Simulation summary

Nb<sub>8</sub>CoSi<sub>3</sub> (P4/mcc)
functional: r2SCAN meta-GGA
rigidity modulus: 117 GPa
modulus of elasticity: 294 GPa

Sc<sub>5</sub>Zr<sub>4</sub>N<sub>10</sub> (C2/m)
functional: r2SCAN meta-GGA
rigidity modulus: 151 GPa
modulus of elasticity: 367 GPa

Zr6CuSn2 (P-62m)
functional: r²SCAN+rVV10
rigidity modulus: 58 GPa
modulus of elasticity: 149 GPa

MgNb2O4 (Pbcm)
functional: DFT (PBEsol)
rigidity modulus: 103 GPa
modulus of elasticity: 257 GPa

Hf2ZrAlC2 (P63/mmc)
functional: r2SCAN meta-GGA
rigidity modulus: 126 GPa
modulus of elasticity: 299 GPa

Zn<sub>2</sub>InSbO<sub>6</sub> (R3)
functional: r2SCAN meta-GGA
rigidity modulus: 74 GPa
modulus of elasticity: 195 GPa

Zr<sub>9</sub>O<sub>10</sub> (Cm)
functional: r2SCAN meta-GGA
rigidity modulus: 127 GPa
modulus of elasticity: 318 GPa

Nb<sub>2</sub>CS MAX phase
functional: DFT-LDA
rigidity modulus: 117 GPa
modulus of elasticity: 300 GPa

Ca<sub>4</sub>Hf<sub>3</sub>GeO<sub>12</sub> (P-1)
functional: r2SCAN meta-GGA
rigidity modulus: 101 GPa
modulus of elasticity: 254 GPa

Hf2Nb4SnC2P3 (P-6m2)
functional: r2SCAN meta-GGA
rigidity modulus: 117 GPa
modulus of elasticity: 289 GPa

Sc<sub>6</sub>Al<sub>2</sub>N (Fm-3m)
functional: r2SCAN meta-GGA
rigidity modulus: 55 GPa
modulus of elasticity: 134 GPa

Zr<sub>3</sub>In<sub>5</sub>Te<sub>2</sub> (I4/mmm)
functional: r2SCAN meta-GGA
rigidity modulus: 51 GPa
modulus of elasticity: 127 GPa